[DFT (r2SCAN)] Ru3MoV12 (space group P4/mmm): dNN(V–V) = 2.57 Å, shortest V–Ru bond length = 2.58 Å, shortest V–Mo bond length = 2.60 Å
[r2SCAN+rVV10] C4S6 (space group P21/c): dNN(C–C) = 1.37 Å, shortest C–S bond length = 1.65 Å
[DFT (r2SCAN)] Mo2CuYO8 (space group P1): shortest Mo–O bond length = 1.75 Å, shortest Cu–O bond length = 1.83 Å, shortest Y–O bond length = 2.26 Å
[DFT (r2SCAN)] Nb10Ge7 (space group P-31m): shortest Nb–Ge bond length = 2.52 Å, dNN(Nb–Nb) = 2.70 Å
[DFT (r2SCAN)] ZrPd2Zn3 (space group P4mm): shortest Pd–Zn bond length = 2.63 Å, shortest Zr–Pd bond length = 2.88 Å
[r2SCAN+rVV10] TiAcKS4 (space group P21/m): shortest Ti–S bond length = 2.24 Å, shortest Ac–S bond length = 2.98 Å, shortest K–S bond length = 3.21 Å
[r2SCAN+U] FeCsPO4 (space group P21): shortest P–O bond length = 1.53 Å, shortest Fe–O bond length = 1.98 Å, shortest Cs–O bond length = 3.06 Å
[DFT (r2SCAN)] InAu3Pd6 (space group P21/m): shortest Pd–In bond length = 2.69 Å, dNN(Pd–Pd) = 2.76 Å, shortest Pd–Au bond length = 2.78 Å
[DFT (r2SCAN)] Rh5In4Sn (space group P4/mmm): shortest Rh–Sn bond length = 2.76 Å, shortest Rh–In bond length = 2.78 Å
[r2SCAN+rVV10] YLiCs2At6 (space group Fm-3m): shortest Li–At bond length = 3.01 Å, shortest Y–At bond length = 3.09 Å, shortest Cs–At bond length = 4.31 Å
[DFT (r2SCAN)] Pt7Ni4Ti (space group P-1): shortest Ni–Pt bond length = 2.61 Å, dNN(Ni–Ni) = 2.62 Å, shortest Ti–Pt bond length = 2.66 Å
[DFT (r2SCAN)] HfMoAl (space group Imma): dNN(Mo–Mo) = 2.63 Å, dNN(Al–Al) = 2.65 Å, shortest Hf–Al bond length = 3.08 Å
[DFT (r2SCAN)] Pu2AgO8 (space group C2/m): shortest Pu–O bond length = 1.80 Å, shortest Ag–O bond length = 2.07 Å
[r2SCAN+rVV10] PaSe5 (space group Cmcm): dNN(Se–Se) = 2.37 Å, shortest Pa–Se bond length = 2.74 Å
[r2SCAN+rVV10] V2CrNa3Te6 (space group C2/m): shortest V–Te bond length = 2.73 Å, shortest Cr–Te bond length = 2.74 Å, shortest Na–Te bond length = 3.14 Å
[DFT (r2SCAN)] NbMn2 (space group Fd-3m): dNN(Mn–Mn) = 2.50 Å, shortest Nb–Mn bond length = 2.93 Å
[r2SCAN+rVV10] C10H9ClN2O6 (space group P-1): shortest C–H bond length = 1.08 Å, shortest C–O bond length = 1.21 Å, shortest O–N bond length = 1.22 Å, dNN(C–C) = 1.38 Å, shortest C–Cl bond length = 1.71 Å
[DFT (r2SCAN)] Ga2Co3Ta (space group P4/mmm): shortest Co–Ga bond length = 2.50 Å, shortest Ta–Co bond length = 2.64 Å
[r2SCAN+rVV10] In2AgCsBr8 (space group P-3): shortest In–Br bond length = 2.52 Å, shortest Ag–Br bond length = 2.83 Å, shortest Cs–Br bond length = 3.95 Å
[DFT (r2SCAN)] ZnCu2Pt5Y2 (space group P4/mbm): shortest Pt–Cu bond length = 2.51 Å, shortest Y–Cu bond length = 2.64 Å, shortest Pt–Zn bond length = 2.76 Å
[r2SCAN+U] TiNiAsO6 (space group P-31c): shortest As–O bond length = 1.83 Å, shortest Ti–O bond length = 1.96 Å, shortest Ni–O bond length = 2.08 Å
[DFT (r2SCAN)] CuZr3Hf3Sb2 (space group P-62m): shortest Zr–Cu bond length = 2.64 Å, shortest Zr–Sb bond length = 2.97 Å, shortest Hf–Sb bond length = 3.00 Å
[DFT (r2SCAN)] ZnCuMg5 (space group P4/mmm): shortest Mg–Cu bond length = 2.69 Å, dNN(Mg–Mg) = 2.94 Å, shortest Mg–Zn bond length = 2.97 Å
[DFT (r2SCAN)] MgCd3Se4O12 (space group P-1): shortest Se–O bond length = 1.67 Å, shortest Mg–O bond length = 2.06 Å, shortest Cd–O bond length = 2.22 Å
[DFT (r2SCAN)] Al3OsY10 (space group P63/mmc): shortest Y–Os bond length = 2.78 Å, shortest Y–Al bond length = 3.05 Å
[DFT (r2SCAN)] La2Au3ZnIn4 (space group P-4m2): shortest Au–In bond length = 2.66 Å, shortest Zn–In bond length = 2.72 Å, shortest La–In bond length = 3.48 Å
[DFT (r2SCAN)] Ti3Ni2Pd2As4 (space group Pm): shortest Ni–As bond length = 2.33 Å, shortest Pd–As bond length = 2.43 Å, shortest Ti–As bond length = 2.48 Å
[DFT (r2SCAN)] Ga8Zn2Pt (space group C2/m): shortest Pt–Ga bond length = 2.55 Å, shortest Zn–Ga bond length = 2.55 Å, dNN(Ga–Ga) = 2.62 Å
[DFT (r2SCAN)] ZnTa2C (space group P63/mmc): shortest Ta–C bond length = 2.17 Å, shortest Ta–Zn bond length = 2.83 Å
[DFT (r2SCAN)] Pd3Rh (space group I4/mmm): dNN(Pd–Pd) = 2.74 Å, shortest Rh–Pd bond length = 2.74 Å
[r2SCAN+rVV10] ScBiK2Te4 (space group P2/m): shortest Sc–Te bond length = 2.97 Å, shortest Bi–Te bond length = 3.12 Å, shortest K–Te bond length = 3.43 Å
[DFT (r2SCAN)] Ca3MgSc3Se8 (space group R-3m): shortest Sc–Se bond length = 2.73 Å, shortest Mg–Se bond length = 2.76 Å, shortest Ca–Se bond length = 2.90 Å